Calculated properties

r²SCAN+rVV10 predicts that Zn₅Rb₂₂As₁₀O (P1̄, #2) has an elastic shear modulus of 6 GPa and a modulus of elasticity in tension of 16 GPa. r2SCAN predicts that samarium magnesium hafnium oxide (Sm₂MgHfO₆) (P2₁/c, #14) has an elastic shear modulus of 84 GPa and a modulus of elasticity in tension of 214 GPa. r2SCAN gives ruthenium tantalum oxide (Ru₂Ta₃O₁₀) (P4₂/mnm, #136) an elastic shear modulus of 103 GPa and a modulus of elasticity in tension of 273 GPa. r2SCAN predicts that Pd16B3 (C2/c) has an elastic shear modulus of 44 GPa and a modulus of elasticity in tension of 123 GPa. r2SCAN predicts that TiV2O4 (P1) has an elastic shear modulus of 80 GPa and a modulus of elasticity in tension of 207 GPa. r²SCAN+rVV10 gives Sn₅Ru₈Nb₃Sr₂K (P4/mmm, #123) an elastic shear modulus of 29 GPa and a modulus of elasticity in tension of 74 GPa. PBEsol gives Hf₄Ta₂TlB₈Bi (Imm2, #44) an elastic shear modulus of 57 GPa and a modulus of elasticity in tension of 151 GPa. PBEsol gives strontium bismuth oxide (Sr₂Bi₂O₇) (Imma, #74) an elastic shear modulus of 61 GPa and a modulus of elasticity in tension of 155 GPa.